Relaxed structures from a DFT study of one impact of a neutral 25 eV Xe atom on Si0.5Ge0.5(100)-(2×1), with one Cl on each dimer atom; incident along the normal, on a line that passes 0.53 Å from Cl 2.0 Å above the top and 1.22 Å from Ge at the top

They can include metastable forms, forms that only their symmetry keeps from distorting, and reference structures, such as a clean host or a free molecule. Many lattices were held, and may come from another functional. Learned potentials proposed many of the starting structures, and made any amorphous part.

A slab after an impact (16 Cl, 56 Ge, 32 H and 56 Si atoms), relaxed in r2SCAN with the first 64 atoms held:
160
Lattice="11.0667 11.0667 0 -11.0667 11.0667 0 0 0 25.2" pbc="T T F"
H -0.812 1.961 2.027
H 0.814 3.579 2.035
H -3.577 4.716 2.039
H 1.926 4.693 2.019
H -1.945 6.337 2.039
H 3.593 6.367 2
H -6.345 7.495 2.027
H -0.819 7.492 2.04
H 4.722 7.495 2.027
H -4.719 9.117 2.04
H 0.82 9.111 2.042
H 6.348 9.117 2.04
H -9.136 10.231 2.012
H -3.603 10.232 2.009
H 1.931 10.231 2.012
H 7.464 10.232 2.009
H -7.471 11.91 2.008
H -1.937 11.904 2.006
H 3.596 11.91 2.008
H 9.13 11.904 2.006
H -6.362 12.985 2.013
H -0.812 13.028 2.027
H 4.704 12.985 2.013
H 0.814 14.645 2.035
H -4.697 14.669 2.013
H 6.37 14.669 2.013
H -3.577 15.783 2.039
H 1.926 15.76 2.019
H -1.945 17.403 2.039
H 3.593 17.434 2
H -0.819 18.559 2.04
H 0.82 20.177 2.042
Si 0 2.767 2.954
Si -2.767 5.533 2.954
Ge 2.767 5.533 2.954
Si -5.533 8.3 2.954
Si 0 8.3 2.954
Si 5.533 8.3 2.954
Ge -8.3 11.067 2.954
Ge -2.767 11.067 2.954
Ge 2.767 11.067 2.954
Ge 8.3 11.067 2.954
Ge -5.533 13.833 2.954
Si 0 13.833 2.954
Ge 5.533 13.833 2.954
Si -2.767 16.6 2.954
Ge 2.767 16.6 2.954
Si 0 19.367 2.954
Si 1.383 1.383 4.337
Ge -1.383 4.15 4.337
Si 4.15 4.15 4.337
Si -4.15 6.917 4.337
Si 1.383 6.917 4.337
Si 6.917 6.917 4.337
Ge -6.917 9.683 4.337
Ge -1.383 9.683 4.337
Ge 4.15 9.683 4.337
Ge 9.683 9.683 4.337
Ge -4.15 12.45 4.337
Si 1.383 12.45 4.337
Ge 6.917 12.45 4.337
Ge -1.383 15.217 4.337
Si 4.15 15.217 4.337
Si 1.383 17.983 4.337
Si 2.672 2.794 5.711
Ge -5.536 5.536 5.718
Si 0.038 5.516 5.69
Si -2.816 8.3 5.673
Ge 2.741 8.296 5.733
Si 8.261 8.288 5.7
Si -5.544 11 5.747
Si 5.549 11.052 5.702
Si 2.727 13.877 5.652
Si 0.041 16.592 5.702
Ge 2.754 19.345 5.743
Ge -0.002 0.045 5.764
Ge -2.739 2.744 5.783
Ge 5.53 5.623 5.774
Ge -0.012 11.127 5.76
Ge -2.659 13.825 5.844
Ge -5.52 13.889 6.055
Ge -1.408 6.901 6.974
Ge 4.114 12.452 6.965
Ge -1.436 17.928 7.039
Si -4.134 4.165 7.056
Si 1.387 9.712 7.05
Ge -7.067 12.337 7.147
Si 1.36 15.186 7.088
Si 1.366 20.74 7.065
Si -1.365 1.395 7.227
Si 1.327 4.144 7.151
Ge -6.913 6.915 7.223
Ge -4.144 9.656 7.172
Ge 6.899 9.674 7.153
Si -4.012 15.354 7.214
Ge 4.116 6.968 7.265
Si -1.319 12.452 7.291
Si -2.793 5.547 8.361
Ge -0.02 8.325 8.353
Si 2.765 11.066 8.353
Ge 5.533 13.839 8.353
Ge -0.024 19.361 8.392
Si -8.414 10.94 8.515
Si 0.009 2.759 8.586
Ge 2.689 5.509 8.627
Si -5.548 8.308 8.63
Ge 8.333 11.049 8.632
Ge -2.828 11.12 8.645
Si 0.008 13.943 8.57
Si -2.633 16.589 8.624
Ge 2.699 16.556 8.579
Si 5.534 8.338 8.653
Ge -5.396 13.818 8.703
Si 1.416 12.421 9.727
Si -4.108 6.85 9.831
Si -1.353 9.65 9.81
Ge -1.435 4.242 9.864
Si -6.968 9.733 9.916
Si 4.065 9.786 9.865
Si -9.677 12.37 9.891
Ge 6.822 12.485 9.923
Ge 4.202 15.164 9.908
Si -4.092 17.963 9.877
Si -1.304 20.675 9.918
Ge 1.275 7.015 9.965
Ge -6.912 15.206 10.013
Ge 1.257 17.991 9.956
Ge -1.567 15.015 10.133
Ge -3.945 12.628 10.281
Si 0.369 10.725 10.951
Ge -3.33 3.332 11.125
Si -5.055 5.101 11.093
Si -0.547 6.06 11.146
Ge -2.274 7.816 11.061
Ge 2.131 9.015 11.103
Si -5.975 11.525 11.081
Si 4.999 11.528 11.113
Ge -7.79 13.215 11.144
Ge 3.243 13.249 11.076
Si -0.567 16.987 11.121
Ge -2.227 18.821 11.143
Ge 2.223 19.906 11.14
Si 0.453 21.657 11.115
Si -5.414 16.597 11.255
Cl 4.513 6.754 12.432
Cl -4.257 15.46 12.511
Cl -0.231 11.361 12.808
Cl -5.54 5.643 13.007
Cl -5.643 10.982 13.046
Cl 5.482 11 13.031
Cl 10.999 11.104 13.029
Cl -0.093 5.564 13.081
Cl -2.829 8.36 13.084
Cl 2.685 13.75 13.109
Cl -0.054 16.646 13.094
Cl -2.821 2.854 13.176
Cl 8.248 8.274 13.167
Cl -8.36 8.386 13.203
Cl -8.335 13.718 13.183
Cl 2.327 8.86 13.266
